Simulation summary

Zr3Ti2Al3 (C2) was studied in rMS-RPBEl, where its DOS within ~0.4 eV of EF equals 0.999 states/eV per atom.
Within DFT (PBEsol), V substituting for Ti in Ti6Ir7Al16 (Fm-3m) (1 in 6) is found to have a DOS within ~0.4 eV of EF of 0.462 states/eV per atom.
A neutral Ta vacancy defect (Vac_Ta) (14-fold site) in a sheet of SeTa₂ (supercell of 54 atoms) was studied in mBEEF, where its DOS within ~0.4 eV of EF equals 0.560 states/eV per atom.
Within DFT (r2SCAN), Ge₂TaTiZr (Cmmm) is found to have a DOS within ~0.4 eV of EF of 0.468 states/eV per atom, a GH of 96.99 GPa, a Hill-averaged Young's modulus of 241.6 GPa, a mixing enthalpy with respect to P4/mbm Ti₂TaGe₂ and P4/mbm Zr₂TaGe₂ of 22.30 meV per atom, a ν (Hill average) of 0.245 and a longitudinal acoustic velocity (polycrystalline average) of 5.665 km/s.
Pb substituting for Zr (Pb_Zr) in CdI2-type Te₂Zr (with 5.56% lead) was studied in optB86b-vdW, where its DOS within ~0.4 eV of EF equals 0.338 states/eV per atom.
CsCl-type CoSi was studied in r2SCAN+SOC, where its DOS within ~0.4 eV of EF equals 0.509 states/eV per atom, its maximum spin magnetic moment on a single atom equals 0.934 μB and its highest atom-resolved orbital moment mL in absolute value equals 0.017 μB.
Within TM, Ag substituting for Au (site 1 of 3) in Sr2MgAu4Ge3 (P-4m2) (1 in 16) is found to have a DOS within ~0.4 eV of EF of 0.400 states/eV per atom.
Within WC, Ir substituting for Au (Ir_Au) in Au₂Nb₃ (I4/mmm) (with 25% iridium) is found to have a DOS within ~0.4 eV of EF of 0.759 states/eV per atom.
Within HISS, a neutral As vacancy (site 3 of 3) in Ca2NbNi3As4 (P-4m2) (30-atom cell) is found to have a DOS within ~0.4 eV of EF of 0.356 states/eV per atom.
Ni substituting for Co in TiCoPdGa (F-43m) (1 in 8) was studied in r2SCAN+rVV10, where its DOS within ~0.4 eV of EF equals 0.414 states/eV per atom, its spin polarization near the Fermi level equals 28.19 %, its net spin magnetisation per cell equals 12.07 μB and its maximum spin magnetic moment on a single atom equals 1.631 μB.
A neutral Au vacancy defect (Vac_Au) in AgAu₂BaGa (I4̄m2) (supercell of 25 atoms) was studied in MS0, where its DOS within ~0.4 eV of EF equals 0.449 states/eV per atom.
Within DFT (PBEsol), NbO₁₀VW₂ (C2) is found to have a DOS within ~0.4 eV of EF of 0.268 states/eV per atom, a spin polarization near the Fermi level of 47.65 % and a maximum spin magnetic moment on a single atom of 1.074 μB.